Simulation summary

| Formula | Space group | Functional | Remark | d14 (SHG) [pm/V] |
|---|---|---|---|---|
| tetragonal KAg2AsO4 | I-42m | r2SCAN | signs depend on the cell's orientation | -6.65 |